tetragonal Li1 Sr1 Zn1 (P4/nmm)
functional: HSE06 hybrid DFT
remark: doubtful: it relaxed to a cell whose proportions differ from the given one's by over 8%
volume: 28.2 Å³/atom

Pb3CdS4 (R-3m)
functional: WC
hole mass (harmonic mean over directions): 0.312 m_e

tetragonal ordered AlP₀.₅As₀.₅ (P4̄m2), -3% (110) biaxial strain
functional: GFN1-xTB (tight binding)
volume: 20.9 Å³/atom

monoclinic Ag1 Ga3 La2 (Cm)
functional: DFT (PBEsol)
longitudinal speed of sound in a polycrystal: 4.120 km/s
transverse speed of sound in a polycrystal: 2.397 km/s
elastic Debye temperature: 281.1 K

orthorhombic Ru1 Ti1 V2 (Immm)
functional: PET-MAD-S 1.6 (machine-learned potential)
shear modulus (Hill average): 82.73 GPa
Young's modulus (Hill average): 214.4 GPa
Poisson's ratio (Hill average): 0.296
longitudinal speed of sound in a polycrystal: 6.212 km/s
transverse speed of sound in a polycrystal: 3.344 km/s
elastic Debye temperature: 460.4 K

hexagonal Cu1 Ga1 Se2 (P6₃/mmc)
functional: DFT (PBEsol)
remark: without LO-TO splitting
highest zone-center phonon frequency: 328 cm-1
expt.: Cu1 Ga1 Se2 (chalcopyrite, I-42d): highest zone-centre phonon 273 cm⁻¹ (single crystal, E mode, Raman)

monoclinic I6 In1 K2 Tl3 (C2)
functional: DFT (PBEsol)
remark: doubtful
mean electron effective mass: 0.48 m_e

rhombohedral Al2 Ba2 Pt1 (R3̄m)
functional: DFT (PBEsol)
volume: 32.2 Å³/atom

cubic ordered In₀.₈₇₅Al₀.₁₂₅Sb (F4̄3m)
functional: PET-MAD-S 1.6+D3(BJ) (machine-learned potential)
volume: 33.7 Å³/atom

LaAuPdGe2 (I-4m2)
functional: r²SCAN+D3(BJ)-ATM
volume: 19.9 Å³/atom

Sc2GaP (Cmcm), -0.5% biaxial strain in the (001) plane
functional: HSE06 hybrid DFT
density of states within about 0.2 eV of the Fermi level: 0.364 states/eV per atom
energy relative to the unstrained cell: 0.619 meV/atom
mean in-plane stress, positive in tension: -0.954 GPa

orthorhombic Hf2 O1 (Pnnm)
functional: DFT (PBEsol)
volume: 14.9 Å³/atom